Calculated properties

We ran DFT-PBEsol on Sn-site Ga in Pd6SnBi2 [Cm, No. 8] (site fraction 1/4) and found that its energy of substitution is 0.23 eV. When Ag-site Li in AgAlS2 [P3m1, No. 156] (site fraction 1/9) is calculated with DFT (r2SCAN), the energy of substitution is -2.10 eV.